We ran r2SCAN on r2SCAN+rVV10 geometries on a surface W atom (bonded to 10 W, and to 2 C and Pt of the adsorbate; 0.1 Å above the adsorbate-free surface's top heavy atom) beside reacted Pt(MeCp)Me3 (split into C8H13Pt (on W) and CH3 (on W)) on pristine W(110) (adsorption density 0.88 nm⁻²) (remark: other products may be lower) and found that its Bader charge of W (ground state) is 0.47 e and its Bader charge of W (with the core hole, counting its charge) is -0.12 e.